Calculations on marcasite-type FeP₂ (Pnnm) (temperature: 600, doping: 21) with r2SCAN yield a two-signed Seebeck coefficient at 600 K of 0 μV/K.